First-principles data

- Zr5Fe4Au [P4/mmm]: r2SCAN meta-GGA V_zz at the Au nucleus -17.4 ×10²¹ V/m², EFG asymmetry (Au) 0.00, modulus of the gold nuclear quadrupole coupling e²Qq/h 230 MHz, highest-frequency Au NQR line 115 MHz
- Ir2Se3 (iridium sesquiselenide) [R-3c], 193Ir Mössbauer spectroscopy: r2SCAN meta-GGA iridium quadrupole splitting Δ 0.57 mm/s, V_zz at the Ir nucleus 3.67 ×10²¹ V/m², EFG asymmetry (Ir) 0.00
- monolayer BiOBr on Td-MoTe2: r2SCAN+rVV10 with HSE06 band edges (remark: this method failed a lab check: a barrier's change between two contacts, against spectra) φ_Bn -0.213 eV
- CsAgCu2Br6 [P-1]: r2SCAN+rVV10 ΔE_hull 69 meV per atom, atomization energy per atom 2.81 eV atom⁻¹, DOS at E_F 0.32 per eV per atom, bare electronic specific heat coefficient γ 7.5 mJ/(mol K²), density 4.65 g/cm3
- Mg4TiN4 [P-1], substitutional Cr impurity at the Mg site, 2i site, fractional coordinates 0.25, 0.74, 0.5, growth regime where this defect forms most readily: r2SCAN with HSE06 band edges defect formation enthalpy with the Fermi energy at midgap 0.37 eV
- SrCa2Se3 [P-3m1], native Sr interstitial, under the most favorable growth conditions for the defect: r2SCAN+rVV10 with HSE06 band edges (remark: further charges may be stable) defect formation enthalpy with the Fermi energy at midgap 1.87 eV
- La4Ni [I4/m]: r2SCAN meta-GGA EFG asymmetry (Ni) 0.00
- SrAg2O2 [I41/amd]: r2SCAN meta-GGA effective mass of the electron polaron 2.3 m_0
- TiNbNi2Si4 [P4mm]: r2SCAN + spin-orbit coupling MAE/V 0.10 MJ/m³, magnetocrystalline anisotropy (MCA) 0.023 meV per magnetic atom
- TlCu2F8 [I422]: HSE06 hybrid DFT theoretical bandgap energy 0.3 eV
- Pnna BiNbO4(010)/P63/mmc Na3P(0001) stack: r2SCAN+rVV10 with HSE06 band edges (remark: this method missed its lab check) E_c(BiNbO4) - E_c(Na3P) 0.80 eV
- Ba2AuTe2F2 [P-4m2]: r2SCAN+rVV10 V_zz at the Au nucleus 5.49 ×10²¹ V/m², EFG asymmetry (Au) 0.00
- Gd2GeBr2 [P-3m1]: r2SCAN + spin-orbit coupling MAE/V 0.0018 MJ/m³, magnetocrystalline anisotropy (MCA) 0.0008 meV per magnetic atom
- ReC2O2I2 [R-3]: r2SCAN + spin-orbit coupling MAE/V 0.065 MJ/m³, magnetocrystalline anisotropy (MCA) 0.20 meV per magnetic atom
- PtCrSnO6 [P42nm]: r2SCAN + spin-orbit coupling m_L(Pt) with spins along the a direction 0.010 μ_B
- Fe2Ni6Rh [C2/m]: r2SCAN + spin-orbit coupling orbital moment per Fe atom for M ∥ [1 0 −0.31] 0.055 μ_B, orbital moment per Rh atom for M ∥ [1 0 −0.31] 0.052 μ_B, Fe orbital magnetic moment (spin quantization axis along b) 0.058 μ_B, Rh orbital magnetic moment (spin quantization axis along b) 0.052 μ_B